Calculated properties

With RPBE on rescaled r²SCAN geometries, we obtain for F(i) diffusion in hexagonal Ti5Si3 [No. 193] (remark: not checked against measurements) a migration energy for three-dimensional diffusion excluding zero-point energy of 4.04 eV and a ZPE-corrected 3D migration barrier (ZPE from r2SCAN) of 4.04 eV.